## monoclinic Ir$_{2}$MgY$_{2}$ in C2/c
DFT-r2SCAN results
field gradient Vzz (Ir): -31.0 ×10²¹ V/m²
field gradient's asymmetry (Ir): 0.21
quadrupole coupling size (Ir): 611 MHz
highest NQR line (Ir): 308 MHz

## orthorhombic Ga$_{3}$AuZr$_{4}$ in Pmm2
DFT-r2SCAN results
field gradient Vzz (Au): -14.1 ×10²¹ V/m²
field gradient's asymmetry (Au): 0.23
quadrupole coupling size (Au): 187 MHz
highest NQR line (Au): 94.1 MHz

## CaMgAu2Al2 in P-3m1
DFT-r2SCAN results
field gradient Vzz (Au): 18.1 ×10²¹ V/m²
field gradient's asymmetry (Au): 0.00
quadrupole coupling size (Au): 239 MHz
highest NQR line (Au): 120 MHz

## orthorhombic AuY$_{2}$B$_{2}$ in Cmmm
DFT-r2SCAN results
field gradient Vzz (Au): 4.20 ×10²¹ V/m²
field gradient's asymmetry (Au): 0.64
quadrupole coupling size (Au): 55.5 MHz
highest NQR line (Au): 29.6 MHz

## tetragonal AuPd$_{9}$V$_{2}$ in P4/mmm
DFT-r2SCAN results
field gradient Vzz (Au): 4.74 ×10²¹ V/m²
field gradient's asymmetry (Au): 0.00

## Mn₂OsC₆N₆ in P3̄1m
DFT-r2SCAN results
field gradient Vzz (Mn): 0.139 ×10²¹ V/m²
quadrupole coupling size (Mn): 1.11 MHz
highest NQR line (Mn): 0.332 MHz
field gradient Vzz (Os): -9.23 ×10²¹ V/m²
field gradient's asymmetry (Os): 0.00

## Ca2Au3Ga6 in P-62m
DFT-r2SCAN results
field gradient Vzz (Au): -13.7 ×10²¹ V/m²
field gradient's asymmetry (Au): 0.56

## trigonal Mn$_{2}$HgRb$_{3}$Cl$_{9}$ in P$\bar{3}$m1
r2SCAN+U+rVV10 results
field gradient Vzz (Hg): -0.77 ×10²¹ V/m²
field gradient's asymmetry (Hg): 0.00
quadrupole coupling size (Hg): 7.20 MHz
highest NQR line (Hg): 3.60 MHz

## K3La2NpS6 in C2/m
r2SCAN+rVV10 results
field gradient Vzz (La): 6.17 ×10²¹ V/m²
field gradient's asymmetry (La): 0.00
quadrupole coupling size (La): 30.7 MHz
highest NQR line (La): 6.59 MHz

## hexagonal Sn$_{2}$PtRhMg$_{4}$ in P$\bar{6}$m2
DFT-r2SCAN results
field gradient Vzz (Pt): 3.14 ×10²¹ V/m²
field gradient's asymmetry (Pt): 0.00

## tetragonal PtRhBaGe$_{2}$ in I$\bar{4}$m2
DFT-r2SCAN results
field gradient Vzz (Pt): 9.78 ×10²¹ V/m²
field gradient's asymmetry (Pt): 0.00

## monoclinic Pt$_{2}$Pd$_{5}$Ni$_{5}$ in C2/m
DFT-r2SCAN results
field gradient Vzz (Pt): -3.79 ×10²¹ V/m²
field gradient's asymmetry (Pt): 0.66

## RbAuP in Cmce
r2SCAN+rVV10 results
field gradient Vzz (Au): -70.3 ×10²¹ V/m²
field gradient's asymmetry (Au): 0.31

## monoclinic AuK$_{3}$S$_{13}$ in P2/c
r2SCAN+rVV10 results
field gradient Vzz (Au): 19.1 ×10²¹ V/m²
field gradient's asymmetry (Au): 0.07
quadrupole coupling size (Au): 253 MHz
highest NQR line (Au): 127 MHz

## Pt2Ag2B in P4/mbm
DFT-r2SCAN results
field gradient Vzz (Pt): 17.7 ×10²¹ V/m²
field gradient's asymmetry (Pt): 0.42

## cubic PbNa$_{2}$F$_{4}$ in Fd$\bar{3}$m
DFT-r2SCAN results
field gradient Vzz (Pb): 0.00 ×10²¹ V/m²